| formula | case | method | Rh-O separation at the saddle point for the dissociating bond [angstrom] | transition-state imaginary-mode wavenumber with immobile slab atoms, sign dropped [cm-1] | net adsorbate charge at the transition state from Bader analysis [e] | ΔZPE‡ (forward) [eV] |
|---|---|---|---|---|---|---|
| decomposition of adsorbed Rh(acac)2 to adsorbed Rh(acac) and adsorbed acetylacetonate on Rh(211) | acac: acetylacetonate | rev-vdW-DF2 | 3.05 | 64 | -0.83 | -0.02 |